Simulation summary

ScCuO$_{2}$ [C2/m] was studied in mBJ, where its calculated band gap equals 2.4 eV. Experiment gives ScCuO2 (phase not stated) an optical gap of 3.3 eV.
Sr2AgAs [Fm-3m] was studied in PBEsol+D3, where its enthalpy of formation equals -0.8 eV per atom.
Within PBEsol, ZrRu6P4 [P-6m2] is found to have a lowest optical phonon frequency at Γ (imaginary shown as negative) of 50.89 cm⁻¹, an e-ph resistivity at 300 K (I ∥ ab) of 92.56 μΩ·cm, a phonon-induced electrical resistivity in the c direction at 300 K of 28.72 μΩ·cm, a λ$_{ep}$ of 0.458 and a 300 K electron mean free path of 4.862 nm.
Within r²SCAN, MgZr$_{4}$Ag [P4/mmm] (lattice parameters set to MgZr$_{4}$Cu values) is found to have a density of states N(E) averaged over approximately E$_{F}$ ± 0.2 eV of 0.821 states/eV per atom, a ħω_p (directional average) of 3.368 eV, an ab-plane unscreened plasma frequency of 3.481 eV, a free-carrier plasma energy in the c direction of 3.131 eV, an orientation-averaged ρλ product of 16.95 10⁻¹⁶ Ω m² and a resistivity–mean free path product in the basal plane of 14.83 10⁻¹⁶ Ω m².